stannite Cu2HgSnTe4 was studied in r2SCAN+rVV10, where its bulk modulus equals 52 GPa.
Within r2SCAN+rVV10, β-selenium(IV) oxide is found to have a bulk modulus of 31 GPa.